Simulation summary

[HSE06] La2Y2GePTe2 (Cmmm), 3 + 3 superlattice: electronic density of states near the Fermi level (within about 0.4 eV) = 0.245 states/eV per atom
[r²SCAN] Ag1 Hf1 Pd1 Rh1 (Pmmm): electronic density of states near the Fermi level (within about 0.4 eV) = 0.281 states/eV per atom
[PBEsol] orthorhombic IrSi: electronic density of states near the Fermi level (within about 0.4 eV) = 0.428 states/eV per atom
[LDA] B2 Pu1 Rh3 (P6/mmm): electronic density of states near the Fermi level (within about 0.4 eV) = 1.197 states/eV per atom, electron spin polarization in an energy window around EF = 70.02 %, maximum local spin moment = 5.105 μB
[WC] AlGa (C2/m), 4 + 4 superlattice: electronic density of states near the Fermi level (within about 0.4 eV) = 0.363 states/eV per atom
[vdW-DF2] ordered Mg0.5Zn1.5CoSn0.5Si0.5 (P3m1), 2/2 SL: electronic density of states near the Fermi level (within about 0.4 eV) = 0.395 states/eV per atom
[vdW-DF2] Mn1 Ni3 Pt4 (I4/mmm): electronic density of states near the Fermi level (within about 0.4 eV) = 1.334 states/eV per atom, electron spin polarization in an energy window around EF = 0.70 %, maximum local spin moment = 3.104 μB
[v2-sregTM] MnFeCo2Ge2 (Pmc21), 1 + 1 superlattice: electronic density of states near the Fermi level (within about 0.4 eV) = 0.567 states/eV per atom, electron spin polarization in an energy window around EF = -34.13 %, maximum local spin moment = 3.287 μB
[WC] NbRu (P4/mmm): electronic density of states near the Fermi level (within about 0.4 eV) = 1.112 states/eV per atom
[r²SCAN] ordered Ba0.5Sr0.5NiS3 (P-3m1), 2/2 SL (remark: doubtful: the average over energy may be far from the value at the Fermi level itself, and can even change the other way): electronic density of states near the Fermi level (within about 0.4 eV) = 0.368 states/eV per atom
[AM05] B1 Ni1 Rh2 Sc1 (P4/mmm) (remark: doubtful: the average over energy may be far from the value at the Fermi level itself, and can even change the other way): electronic density of states near the Fermi level (within about 0.4 eV) = 0.179 states/eV per atom
[HSE06] ordered AlAs0.5P0.5 (P-6m2), 1/1 SL: electronic density of states near the Fermi level (within about 0.4 eV) = 0.168 states/eV per atom, maximum phonon frequency at Γ (simulation cell) = 416.0 cm^-1
[PBEsol] PtAuAg2 (R-3m), 1 + 1 superlattice: electronic density of states near the Fermi level (within about 0.4 eV) = 0.333 states/eV per atom
[MS2] Al1 Cu1 Pt2 W2 (P4mm), 1/1 SL: electronic density of states near the Fermi level (within about 0.4 eV) = 0.567 states/eV per atom
[r²SCAN+rVV10] Ti2TaMoGeSi (P4mm), 1 + 1 superlattice: electronic density of states near the Fermi level (within about 0.4 eV) = 0.620 states/eV per atom
[HSE06] Ag1 Cu1 In1 Sc1 (F-43m): electronic density of states near the Fermi level (within about 0.4 eV) = 0.295 states/eV per atom, VRH shear modulus G = 37.25 GPa, Young's modulus E in the Hill approximation = 98.75 GPa, elastic stiffness coefficient c11 = 114.8 GPa, elastic stiffness coefficient c12 = 83.99 GPa, elastic stiffness coefficient c44 = 66.33 GPa
[vdW-DF-cx] TiCoRhSi (Cmme), 1 + 1 superlattice: electronic density of states near the Fermi level (within about 0.4 eV) = 0.622 states/eV per atom, electron spin polarization in an energy window around EF = 4.39 %, maximum local spin moment = 0.116 μB
[HSE06] Co2 Ge1 Li1 (Fm-3m) (remark: doubtful: the average over energy may be far from the value at the Fermi level itself, and can even change the other way): electronic density of states near the Fermi level (within about 0.4 eV) = 0.252 states/eV per atom
[optB88-vdW] LaRu2AsSi (I4mm): electronic density of states near the Fermi level (within about 0.4 eV) = 0.425 states/eV per atom
[PBEsol] ordered TiTa0.5Nb0.5Bi (P4mm), 1/1 SL (remark: doubtful: the average over energy may be far from the value at the Fermi level itself, and can even change the other way): electronic density of states near the Fermi level (within about 0.4 eV) = 0.708 states/eV per atom
[MS0] As1 Ir1 La1 (I41md): electronic density of states near the Fermi level (within about 0.4 eV) = 0.610 states/eV per atom
[r²SCAN] Mo1 Pt2 (Immm): electronic density of states near the Fermi level (within about 0.4 eV) = 0.571 states/eV per atom
[PBEsol] Al1 In1 Sn3 Sr2 (Cm), 1/1 SL: electronic density of states near the Fermi level (within about 0.4 eV) = 0.409 states/eV per atom
[LAK] Pt1 Se3 Ta1 Te1 (P3m1): electronic density of states near the Fermi level (within about 0.4 eV) = 0.332 states/eV per atom